DFT results

MgCdZn2Se4 [I-42m]; DFT-PBEsol (remark: doubtful); relative permittivity ε_r (electronic contribution, averaged over directions): 6.703; lattice thermal conductivity (κ_xx + κ_yy + κ_zz)/3 at 300 K: 6.836 W/m-K; lattice thermal conductivity perpendicular to the c axis at 300 K: 7.017 W/m-K; lattice thermal conductivity in the c direction at 300 K: 6.475 W/m-K; average lattice thermal conductivity of the isotopically pure crystal at 300 K: 7.032 W/m-K; static refractive index n(0) averaged over directions: 2.589
MgB2Se4 [I4/m]; r²SCAN+D3(BJ)-ATM; relative permittivity ε_r (electronic contribution, averaged over directions): 5.904; static refractive index n(0) averaged over directions: 2.430